Computed values

[GW (G0W0 from r²SCAN)] MgCd3Se4 (space group I-42m), start: r²SCAN: calculated band gap = 2.33 eV
[r2SCAN meta-GGA] LiSb2 (space group Fm-3m): energy of formation = -0.19 eV/atom